{"compound": "O-atom transfer Ir(CH2CHCH2)(CO)2(g) + N2O(g) → IrO(CH2CHCH2)(CO)2(g) + N2(g)", "method": "ωB97X-D3(BJ)", "Δ_rS(298 K, 1 bar) [J/(mol K)]": 16.3, "ΔZPVE from reactants to products [kJ/mol]": -6.7}
{"compound": "exchange reaction InHCl2(g) + BH3(g) → InH2Cl(g) + BH2Cl(g)", "method": "ωB97X-D3(BJ)", "Δ_rS(298 K, 1 bar) [J/(mol K)]": 10.2, "ΔZPVE from reactants to products [kJ/mol]": -0.8}
{"compound": "O-atom transfer RhH(CO)3(g) + N2O(g) → RhH(O)(CO)3(g) + N2(g)", "method": "ωB97X-D3(BJ)", "remark": "a species has a lower, rearranged form", "Δ_rS(298 K, 1 bar) [J/(mol K)]": 2.7, "ΔZPVE from reactants to products [kJ/mol]": -6.3}
{"compound": "gas-phase metathesis RhCl3 + Al(N(CH3)2)3 → Rh(N(CH3)2)Cl2 + Al(N(CH3)2)2Cl", "method": "ωB97X-D3(BJ)", "remark": "a ground state's spin is unsure", "Δ_rS(298 K, 1 bar) [J/(mol K)]": 38.5, "ΔZPVE from reactants to products [kJ/mol]": -1.1}